- Fe3Co3Ga2 (Pmmm): PBEsol D(E) averaged from about 0.4 eV below to about 0.4 eV above EF 0.775 states/eV per atom, spin polarisation of the electronic states near the Fermi level -15.58 %, shear modulus (VRH average) 76.68 GPa, Hill-averaged Young's modulus 203.6 GPa, largest atomic spin magnetic moment 2.659 μ_B, polycrystalline Poisson's ratio ν (Hill average) 0.327
- Sr4Mg4GaSiSn2 (Pm): PBEsol average volume per atom 27.8 Å^3/atom
- HfZrS4 (C2/c): HSE06+D3 average volume per atom 23.0 Å^3/atom
- CsPdBr3 (110) (C2/c), d_slab = 6.3 Å: PET-OMAD-S (machine-learned potential) E_surf 0.09 J/m²
- RbSnCl2I (110) (P-1), d_slab = 4.6 Å: HSE06 conduction band minimum below the vacuum level 2.02 eV
- ScAu (Pm-3m), (110) surface, 9.5 Å film: r2SCAN+SOC D(E) averaged from about 0.2 eV below to about 0.2 eV above EF 0.795 states/eV per atom
- LaBiO2Te (100) (I4mm), d_slab = 6.1 Å: BEEF-vdW E_vac − E_VBM 4.67 eV
- In3GaN2As2 (010) (Cm), d_slab = 7.7 Å: r²SCAN E_surf 0.66 J/m²
- Li2MgRuO4 (P2/m), Li_i^× defect, 32-atom supercell: HSE06 (remark: doubtful) theoretical largest energy gap near the Fermi level 1.664 eV
- Mo4Ni3 (Cmmm), Fe_Mo defect (15-fold site), sublattice concentration 1/16: LDA spin polarisation of the electronic states near the Fermi level -4.65 %, M_tot per cell 2.156 μ_B, largest atomic spin magnetic moment 2.043 μ_B
- K4Cu2AsSb (Amm2), C substituting for As, 1 in 4: r2SCAN+rVV10 M_tot per cell 1 μ_B, largest atomic spin magnetic moment 0.294 μ_B
- Sc5SiS5 (C2/m), S_Si^× defect, 44-atom supercell: r²SCAN avg. 1NN radial relaxation around the defect (+ outward, − inward) 0.016 Å, max. displacement of host atoms 0.033 Å
- Ti5Pt4Pd (P4/mmm): r²SCAN D(E) averaged from about 0.4 eV below to about 0.4 eV above EF 0.986 states/eV per atom
- MoWPt2 (C2/m): r²SCAN D(E) averaged from about 0.4 eV below to about 0.4 eV above EF 0.590 states/eV per atom, formation energy referenced to the Pmma phases of MoPt and WPt -2.647 meV/atom
- NiCu2 (0001) (P-3m1), d_slab = 6.1 Å: WC theoretical band-gap energy 0.00 eV
- Hf2TaSn2Se10 (C2/m), neutral Se vacancy (next to 2 Hf and 1 Sn), 45-atom cell: rVV10 (remark: doubtful: the cells may differ in a second way, such as a distortion that only some of them made, so their differences needn't come from the stated change) D(E) averaged from about 0.4 eV below to about 0.4 eV above EF 0.231 states/eV per atom